{"formula": "BrI₃Sn", "sg": "P2₁", "case": "P = 2 GPa", "xc": "rVV10", "lattice constant a [Å]": 6.818, "lattice constant b [Å]": 6.719, "lattice constant c [Å]": 8.150, "density [g/cm³]": 5.153, "mean distance to the nearest neighbour [Å]": 2.641, "shortest distance from Br to its first shell of neighbours [Å]": 2.518}
{"formula": "BaCu₂Ge₂La", "sg": "P4mm", "xc": "HSE12s", "calculated band gap [eV]": 0.00}
{"formula": "Al₄Cu₂Pt", "sg": "Cmmm", "xc": "PBEsol", "density of states within about 0.2 eV of the Fermi level [states/eV per atom]": 0.187, "shear modulus (Hill average) [GPa]": 71.85, "Young's modulus (Hill average) [GPa]": 183.8, "Poisson's ratio (Hill average)": 0.279, "longitudinal speed of sound in a polycrystal [km/s]": 5.767, "transverse speed of sound in a polycrystal [km/s]": 3.194}
{"formula": "Cu2ScAlSe4", "sg": "I-42m", "xc": "TASK", "mean electron effective mass [electron masses]": 1.15}